Calculated properties

rock-salt GaN co-doped with 4.17 at.% Sr and 4.17 at.% Ti (cation basis), stress-free, one quasi-random Ga44Sr2Ti2N48 cell by r²SCAN+rVV10 (remark: the same calculation in HSE06 missed its lab check) => computed E_gap (counting any defect levels) 1.08 eV
polar orthorhombic (Pca21) Hf₀.₅Zr₀.₅O₂ with Lu on 6.25% of the cation sites and compensating vacancies on 1.56% of the O sites, (001) film at 0% biaxial strain, one quasi-random Hf15Zr15Lu2O63 cell, uniform polarization reversal with oxygen crossing the cation planes, through Pbcm by HSE06 on r²SCAN+rVV10 geometries => computed E_gap (at the transition state) 4.77 eV
polar orthorhombic (Pca21) Hf0.5Zr0.5O2 with Sr on 6.25% of the cation sites and compensating vacancies on 3.12% of the O sites, (111) film at +2% biaxial strain, one quasi-random Hf15Zr15Sr2O62 cell, uniform polarization reversal with oxygen crossing the cation planes, through Pbcm by HSE06 on r²SCAN+rVV10 geometries => computed E_gap (at the transition state) 4.97 eV
Be and Si co-doped wurtzite AlN (16.7% and 16.7% of cation sites, respectively), stress-free, one quasi-random Al32Be8Si8N48 cell by HSE06 on r²SCAN+rVV10 geometries (remark: this method missed its lab check) => computed E_gap (counting any defect levels) 5.20 eV
polar orthorhombic (Pca21) ZrO2 with Sr on 6.25% of the cation sites and Ta on 12.5% of the cation sites, stress-free, one quasi-random Zr26Ta4Sr2O64 cell by HSE06 on r²SCAN+rVV10 geometries (remark: not checked against measurements) => computed E_gap (counting any defect levels) 5.14 eV
substrate-free Hf₀.₅Zr₀.₅O₂ film 3 cation layers thick, cut parallel to the (101) plane of the monoclinic P21/c crystal, Hf and Zr in alternate planes, bare by HSE06 on r²SCAN+rVV10 geometries (remark: not checked against measurements; the film left that phase as it relaxed, and what it became depends on the search; the k-mesh can miss a band edge) => computed E_gap (counting any surface states) 6.16 eV
Mg-Ta co-doped Pbcn HfO₂ (3.12 cat.% Mg, 6.25 cat.% Ta), stress-free, one quasi-random Hf29Ta2MgO64 cell by r²SCAN+rVV10 (remark: not checked against measurements) => computed E_gap (counting any defect levels) 4.68 eV
Zn-substituted Pbca ZrO₂ (antipolar orthorhombic), Zn/(all cations) = 3.12%, compensating O vacancy site fraction = 1.56%, clamped to the polar phase's (111) plane at -2% biaxial strain, in its own lowest orientation, one quasi-random Zr31ZnO63 cell by r²SCAN (remark: not checked against measurements) => computed E_gap (counting any defect levels) 4.08 eV
Ca and Ti co-doped wurtzite AlN (8.33% and 8.33% of cation sites, respectively), (0001) film at +1% biaxial strain, one quasi-random Al40Ca4Ti4N48 cell, uniform polarization reversal through the layered hexagonal structure by HSE06 on r²SCAN+rVV10 geometries => computed E_gap (at the transition state) 2.14 eV
perovskite CaTiO₃ with 1 Ca replaced by Cd in a supercell of 8 formula units, stress-free, space group Pm by HSE06 on r²SCAN+rVV10 geometries (remark: not checked against measurements) => computed E_gap 4.02 eV
wurtzite-type Zn₀.₆₇Mg₀.₃₃O containing 4.17 at.% substitutional selenium on an anion basis, stress-free, one quasi-random Zn32Mg16O46Se2 cell by HSE06 on r²SCAN+rVV10 geometries (remark: this method missed its lab check) => computed E_gap (counting any defect levels) 2.82 eV
monoclinic P21/c HfO₂ with 3.12% Ca substitution on the cation sublattice and, on the O sublattice, 1.56% charge-compensating plus 3.12% uncompensated vacancies, stress-free, one quasi-random Hf31CaO61 cell by HSE06 on r²SCAN+rVV10 geometries (remark: not checked against measurements; a structure wasn't relaxed in its final electronic state) => computed E_gap (counting any defect levels) 0.86 eV
La-doped rocksalt Zn₀.₆₇Mg₀.₃₃O with La on 4.17% of cation sites and charge-compensating cation vacancies on 2.08%, stress-free, one quasi-random Zn29Mg16La2O48 cell by LDA (remark: the same calculation in HSE06 missed its lab check) => computed E_gap (counting any defect levels) 1.91 eV
P42/nmc-phase HfO₂ whose cation sites are 6.25% Y and whose O sites are 1.56% vacant, the vacancies compensating the dopant, clamped to the polar phase's (111) plane at +2% biaxial strain, in its own lowest orientation, one quasi-random Hf30Y2O63 cell by HSE06 on r²SCAN+rVV10 geometries (remark: not checked against measurements; the tetragonal cell is distorted, and is tetragonal only on average) => computed E_gap (counting any defect levels) 5.96 eV
wurtzite AlN with Li on 8.33% of the cation sites and Si on 16.7% of the cation sites, stress-free, one quasi-random Al36Si8Li4N48 cell by HSE06 on r²SCAN+rVV10 geometries (remark: this method missed its lab check) => computed E_gap (counting any defect levels) 3.82 eV
aluminum and vanadium co-doped tetragonal-phase HfO₂ (P42/nmc), at 6.25% and 6.25% of cation sites, respectively, stress-free, one quasi-random Hf28Al2V2O64 cell by HSE06 on r²SCAN+rVV10 geometries (remark: not checked against measurements; the tetragonal cell is distorted, and is tetragonal only on average) => computed E_gap (counting any defect levels) 3.94 eV